Calculated properties

1. tetragonal Ba5BiAs2 [I4/mcm, tetragonal]: r2SCAN+rVV10 magnitude of CQ(As) 18.6 MHz, As NQR frequency ν_NQR (highest line) 10.7 MHz
2. tetragonal Mn2Ni9In [P4/mmm, tetragonal]: r2SCAN magnitude of CQ(In) 17.5 MHz, In NQR frequency ν_NQR (highest line) 2.91 MHz